Simulation summary

When CrIr4Ru (C2/m) is calculated with r2SCAN, the unsigned quadrupole coupling constant (QCC) of Ru is 36.6 MHz and the highest ν_NQR(Ru) is 11.0 MHz.
When O9Rb2Si3Th (P63/m) is calculated with HSE06, the computed energy gap is 6.2 eV.